First-principles data

CHfNNb (space group R3m), neutral Hf on the Nb site, supercell size: 28 atoms | AM05 | average DOS within approximately ±0.4 eV of the Fermi level 0.288 states/eV per atom
ZrTiAl2Sb2 (space group F222) | r2SCAN | average DOS within approximately ±0.4 eV of the Fermi level 0.412 states/eV per atom
FePtPd2Ni4 (space group P4mm) | PBEsol | average DOS within approximately ±0.4 eV of the Fermi level 1.205 states/eV per atom | spin polarization near E_F -41.82 % | maximum local spin moment 2.937 μ_B
intermetallic La5Pb3 (space group P63/mcm) | r2SCAN | average DOS within approximately ±0.4 eV of the Fermi level 0.882 states/eV per atom
intermetallic La5Sn3 (space group P63/mcm), Sn-site Ga, dopant: Ga, 8.33% | PBEsol | average DOS within approximately ±0.4 eV of the Fermi level 1.165 states/eV per atom
tantalum molybdenum sulfide TaMoS4 (space group P-6m2), neutral Ta on the Mo site, supercell size: 24 atoms | optB88-vdW | average DOS within approximately ±0.4 eV of the Fermi level 0.450 states/eV per atom
Nb4Se7Te (space group P3m1), Sc substituting for Nb (site 4 of 4), 1 in 12 | GFN1-xTB (tight binding) | average DOS within approximately ±0.4 eV of the Fermi level 1.134 states/eV per atom
Ba2Nb3O12Pb2Zr (space group I4mm) | RPBE | average DOS within approximately ±0.4 eV of the Fermi level 0.276 states/eV per atom
ordered CuS0.5Te0.5 (space group P4mm) | WC | average DOS within approximately ±0.4 eV of the Fermi level 0.552 states/eV per atom
permingeatite (Cu3SbSe4), Sb-site Ge, sublattice concentration 1/4 | PBE | average DOS within approximately ±0.4 eV of the Fermi level 0.417 states/eV per atom
tantalum niobium carbide Ta5NbC3 (space group Cm), Ta-site vanadium (site 1 of 5), dopant: V, 10% | LDA | average DOS within approximately ±0.4 eV of the Fermi level 0.367 states/eV per atom
WC-type NbN (space group P-6m2) | PBE | average DOS within approximately ±0.4 eV of the Fermi level 0.127 states/eV per atom
intermetallic Ru3Pt (space group P-6m2), Ru-site Ag (site 3 of 4), 16.7% Ag doping, -1% biaxial strain in the (0001) plane | PBEsol | average DOS within approximately ±0.4 eV of the Fermi level 1.056 states/eV per atom
ScAgGe (space group P31m) | r²SCAN+D3(BJ)-ATM | average DOS within approximately ±0.4 eV of the Fermi level 0.206 states/eV per atom
C3NbSi2 (space group I-4m2), Nb-site vanadium, sublattice concentration 1/5 | PBEsol | average DOS within approximately ±0.4 eV of the Fermi level 0.370 states/eV per atom | spin polarization near E_F 13.88 % | M_tot per cell 1.382 μ_B | maximum local spin moment 0.770 μ_B
zirconium tantalum niobium nitride ZrTa2Nb3N6 (space group Cm), neutral Zr on the Ta site (site 1 of 2), supercell size: 36 atoms | r2SCAN | average DOS within approximately ±0.4 eV of the Fermi level 0.286 states/eV per atom